First-principles data

Ca2BiTaO6 in #146; DFT-r2SCAN; ΔE_f: -2.8 eV per atom
Ac3GeS2 in #15; DFT-r2SCAN; ΔE_f: -1.9 eV per atom
Y9C3O2NF6 in #1; DFT-r2SCAN; ΔE_f: -2.7 eV per atom
SrCaCrF7 in #62; r2SCAN+U; ΔE_f: -3.8 eV per atom